Within r2SCAN+rVV10//rev-vdW-DF2, an adlayer of atomic N on Al/Cu-terminated η2-CuAl(001) (axes b < c < a) (1.23 nm² cell) (remark: not checked against measurements; the surface itself rearranges; may be far too high, as forms that rebuild the surface were set aside) is found to have an average formation energy per adsorbate with respect to N₂ gas, 8.1 adsorbates/nm² of -0.89 eV.
the CHC adlayer on the Al-terminated Ni₂Al₃(101̄1) surface (in-plane cell area 1.21 nm²) was studied in rev-vdW-DF2 (remark: not checked against measurements; at best metastable in rev-vdW-DF2), where its mean formation energy per adsorbate at 7.4 per nm², against CH₄(g) and H₂(g) equals 3.39 eV and its mean formation energy per adsorbate at 8.3 per nm², against CH₄(g) and H₂(g) equals 3.51 eV.